Simulation summary

At the r2SCAN+rVV10 level, C16H28Cl6MnN4 in P-1, no. 2 shows a magnetization of 0.10 T.
According to r2SCAN+rVV10, PaLiNaCl6 in P-31c, no. 163 has a magnetization of 0.051 T.
At the r2SCAN level, Pt2Pd3Ni4 in C2/m, no. 12 shows a magnetization of 0.54 T and a spin polarization P at the Fermi energy of -71 %.
According to r2SCAN, Pd2NiCo in P-1, no. 2 has a magnetization of 0.78 T and a spin polarization P at the Fermi energy of -70 %.
At the r2SCAN level, Zr2UCa3N6 in C2/m, no. 12 shows a magnetization of 0.071 T and a spin polarization P at the Fermi energy of -1 %.
According to r2SCAN+U, K2InCrF6 in Pmmn has a magnetization of 0.19 T.
According to r2SCAN+rVV10, PuU3Tl3Te8 in R-3m, no. 166 has a magnetization of 0.27 T and a spin polarization P at the Fermi energy of 100 %.
According to r2SCAN, CuMgPu2O8 in Cmmm has a magnetization of 0.24 T.
At the r2SCAN level, V4Fe3Co in P4/mmm shows a magnetization of 0.011 T and a spin polarization P at the Fermi energy of 7 %.
At the r2SCAN+rVV10 level, MnCuSrTe3 in P21/m, no. 11 shows a magnetization of 0.29 T and a spin polarization P at the Fermi energy of 81 %.
According to r2SCAN+U, K2BaUI8 in P2/m has a magnetization of 0.038 T.
According to r2SCAN, Ga5Ni13 in C2/m, no. 12 has a magnetization of 0.015 T and a spin polarization P at the Fermi energy of 3 %.
According to r2SCAN, Rh3PbRb2F12 in R-3m, no. 166 has a magnetization of 0.040 T and a spin polarization P at the Fermi energy of 100 %.
At the r2SCAN level, Ni9VZr2 in P4/mmm, no. 123 shows a magnetization of 0.10 T and a spin polarization P at the Fermi energy of 89 %.
At the r2SCAN level, Mn5Ge3B in P63/mcm, no. 193 shows a magnetization of 1.38 T and a spin polarization P at the Fermi energy of -23 %.
According to r2SCAN, FeMo2Nb3 in Cmmm, no. 65 has a magnetization of 0.16 T and a spin polarization P at the Fermi energy of 6 %.
According to r2SCAN+U, Pb3Mn3TeO14P2 in P321, no. 150 has a magnetization of 0.17 T.
According to r2SCAN, Al3MnLa2 in R-3m, no. 166 has a magnetization of 0.33 T and a spin polarization P at the Fermi energy of 13 %.
At the r2SCAN level, CuYEuSeS2 in Cmcm, no. 63 shows a magnetization of 0.60 T.
At the r2SCAN level, PtSc3 in Cmcm, no. 63 shows a magnetization of 0.19 T and a spin polarization P at the Fermi energy of 19 %.
According to r2SCAN, CdNi4Y in F-43m, no. 216 has a magnetization of 0.086 T and a spin polarization P at the Fermi energy of -32 %.
At the r2SCAN+U+rVV10 level, CuMnCl5 in C2/c shows a magnetization of 0.22 T.
According to r2SCAN, Ni2Cr in I4/mmm, no. 139 has a magnetization of 0.19 T and a spin polarization P at the Fermi energy of -3 %.
At the r2SCAN level, ZnCuTi4C2 in P-6m2, no. 187 shows a magnetization of 0.041 T and a spin polarization P at the Fermi energy of 1 %.
According to r2SCAN, InPd6Fe in P4/mmm, no. 123 has a magnetization of 0.44 T and a spin polarization P at the Fermi energy of -29 %.
According to r2SCAN+U, PuK3I6 in P21/c, no. 14 has a magnetization of 0.13 T.
At the r2SCAN level, CrRh5Ir2 in I4/mmm shows a magnetization of 0.17 T and a spin polarization P at the Fermi energy of 15 %.
At the r2SCAN+rVV10 level, Bi2WY6 in P-62m, no. 189 shows a magnetization of 0.030 T and a spin polarization P at the Fermi energy of -11 %.
According to r2SCAN, Ni5CuAl2 in I4/mmm has a magnetization of 0.097 T and a spin polarization P at the Fermi energy of -51 %.
At the r2SCAN level, Fe3SrSi2 in P63/mmc, no. 194 shows a magnetization of 0.71 T and a spin polarization P at the Fermi energy of -23 %.
At the r2SCAN level, PdIrNi6 in P4/mmm, no. 123 shows a magnetization of 0.76 T and a spin polarization P at the Fermi energy of -69 %.
According to r2SCAN, SnEuF7 in P21/c, no. 14 has a magnetization of 0.51 T.